Computed values

## 0°-aligned BN bilayer undergoing interlayer slip from Ab-Bc to Ab-Ca stacking, under a vertical pressure of 4 GPa, sites lettered from the bottom, anions in capitals
rev-vdW-DF2 results
remark: the same calculation in r2SCAN+rVV10 missed its lab check; sensitive to the choice of valence shells
Frenkel–Kontorova soliton width for a shear wall: 4.74 nm

## A15 Mo3Ga [Pm-3n], r2SCAN structure
LAK results
ρ₀λ product (constant mean free path approximation): 13.0 ×10⁻¹⁶ Ω m²

## gas-phase ion-pair formation e⁻ + InMe(iBu) → InMe⁻ + iBu⁺ (rearranged) + e⁻
CCSD(T)//ωB97X-D3(BJ) results
remark: not checked against measurements
thermodynamic threshold energy at 0 K: 7.38 eV

## MgO, substitutional Hg on the Mg site, in its lowest form at each charge
DD-r2SCAN results
remark: not checked against measurements
principal value of the isotropic elastic dipole tensor, P, for q = 0 (positive = expansive): 13.5 eV